DFT results

Compound  Space group  Case  Method  Remark  Formation energy E_f [eV]
Ba4La3YTe8  R-3m, rhombohedral  neutral La self-interstitial, 32-atom cell, chemical potentials of the pure elements  PET-MAD-S 1.6 (machine-learned potential)  -  2.88
Co6Hf2ZrSi6  C2/m, monoclinic  neutral Zr-on-Hf antisite defect, 30-atom cell, chemical potentials of the pure elements  PET-OMat-S (machine-learned potential)  -  -0.23
La2Pd3CuAl4  P-4m2, tetragonal  neutral Cu-on-Pd antisite defect (5-fold site), 30-atom cell, chemical potentials of the pure elements  rev-vdW-DF2  doubtful: it includes the strain energy of another functional's geometry  1.19
Cr2FeGaN  P4/mmm  neutral Cr-on-Fe antisite, 30-atom cell, from the pure elements  DFT-PBEsol  -  0.08
In4Ga3Sb7  R3, rhombohedral  neutral Sb self-interstitial, 28-atom cell, chemical potentials of the pure elements  MACE-MPA-0+D3(BJ) (machine-learned potential)  -  2.24
YScAl2N4  C2/m, monoclinic  neutral Y-on-Sc antisite defect, 32-atom cell, chemical potentials of the pure elements  DFT-PBEsol  -  1.09
Zr2WTi2C5  R3m, rhombohedral  neutral C vacancy (next to 3 Ti and 3 Zr), 40-atom cell, chemical potentials of the pure elements  PET-MAD-S 1.6 (machine-learned potential)  -  1.02
Pt4Au5  I4/mmm, tetragonal  neutral H in an interstitial position, 27-atom supercell, Pt-rich conditions  PET-OMat-S (machine-learned potential)  -  0.19
CsSc3Cu2Te6  C2/m  neutral Cu-on-Sc antisite (6-fold site), 36-atom cell, from the pure elements  DFT-PBEsol  -  4.01
Ti2NbPd  P4/mmm  neutral Nb-on-Ti antisite, 32-atom cell, from the pure elements  SevenNet-0 (machine-learned potential)  -  0.32
Hf3Cu4Si2  P-62m, hexagonal  neutral Hf-on-Cu antisite defect (12-fold site), 27-atom cell, chemical potentials of the pure elements  SOGGA11  doubtful: it includes the strain energy of another functional's geometry  2.07
Pb4Sn2Se3Te3  P1, triclinic  neutral Sn-on-Se antisite defect (site 1 of 3), 24-atom cell, chemical potentials of the pure elements  DFT (LDA)  doubtful: it includes the strain energy of another functional's geometry  2.14
In5Ga2P5As2  Imm2, orthorhombic  neutral In vacancy (site 3 of 5), 28-atom cell, chemical potentials of the pure elements  DFT-HSE06  doubtful: it includes the strain energy of another functional's geometry  3.86
Rb2OsO2F4  C2/m, monoclinic  neutral F vacancy, 36-atom cell, chemical potentials of the pure elements  DFT-HSE06  doubtful: it includes the strain energy of another functional's geometry  3.77
Ca2Cu4GaSi3  P-4m2  neutral Ca-on-Cu antisite (site 1 of 3), 30-atom cell, from the pure elements  DFT-PBEsol  doubtful  2.03
Na2MnSnBr6  R3, rhombohedral  neutral Br-on-Sn antisite defect, 40-atom cell, chemical potentials of the pure elements  SevenNet-l3i5 (machine-learned potential)  -  2.07